DFT results

With vdW-DF3-opt1, we obtain for Bi2WO6 (Aea2) (+2% biaxial strain in the (100) plane) a conduction-band effective mass of 0.99 m_e.